First-principles data

Cu3Sn4Se2I7 (P3m1) was studied in derived from a calculation of effective masses (r2SCAN on HSE06+D3's structure, without spin-orbit coupling), where its avg. in-plane mh* from r2SCAN equals 0.21 m_e.

Within derived from a calculation of effective masses (r2SCAN on HSE06+D3's structure, without spin-orbit coupling), Zn3Se2Br2 (Pmc21) is found to have an avg. in-plane mh* from r2SCAN of 0.46 m_e.